Mn2CoIn in No. 216, (111) biaxial strain, ε = -1% | DFT (LDA) (remark: not the ground state) | density of states within about 0.2 eV of the Fermi energy: 0.926 states/eV per atom | average Fermi velocity: 2.552 10⁵ m/s | spin polarization around the Fermi energy: -40.62 % | maximum atom-resolved spin moment: 3.248 Bohr magnetons
IrAgCuGa in No. 216, lattice fixed to that of IrPdCuGa | hybrid DFT (HSE06) | density of states within about 0.2 eV of the Fermi energy: 0.287 states/eV per atom | average Fermi velocity: 9.398 10⁵ m/s
BaTlSe6I in No. 187 | r²SCAN+rVV10 (remark: doubtful) | density of states within about 0.2 eV of the Fermi energy: 0.274 states/eV per atom
YCuAu4 in No. 160 | HSEsol | density of states within about 0.2 eV of the Fermi energy: 0.470 states/eV per atom
CaAl2Ge2 in No. 164 | DFT (r2SCAN) | density of states within about 0.2 eV of the Fermi energy: 0.062 states/eV per atom
LaZnPN in No. 160 | r²SCAN+D3(BJ)-ATM+SOC | density of states within about 0.2 eV of the Fermi energy: 0.906 states/eV per atom | average Fermi velocity: 2.468 10⁵ m/s
B2 CoFe in No. 221, +2.4% (110) biaxial strain, out-of-plane dimension fixed | DFT (PBEsol) | density of states within about 0.2 eV of the Fermi energy: 0.770 states/eV per atom | average Fermi velocity: 3.743 10⁵ m/s | spin polarization around the Fermi energy: -59.11 % | maximum atom-resolved spin moment: 2.821 Bohr magnetons | ΔE vs. the undeformed cell: 19.88 meV/atom | average in-plane stress (σxx + σyy)/2 (tensile > 0): 11.33 GPa; vs measured: unstrained CoFe (ordered CsCl type, Pm-3m): ordered moment = 3.05 μB (for Fe, approximate)
TaAl2 in No. 129 | mBEEF | density of states within about 0.2 eV of the Fermi energy: 0.784 states/eV per atom
MgRuGa in No. 63 | r²SCAN-L | density of states within about 0.2 eV of the Fermi energy: 0.444 states/eV per atom
Pt3GeSi2 in Cm | optB86b-vdW | density of states within about 0.2 eV of the Fermi energy: 0.382 states/eV per atom
Pd2AuIn in P4/mmm | AM05 | density of states within about 0.2 eV of the Fermi energy: 0.177 states/eV per atom | average Fermi velocity: 5.971 10⁵ m/s
Pd3SnSe5 in R3 | optB86b-vdW | density of states within about 0.2 eV of the Fermi energy: 0.389 states/eV per atom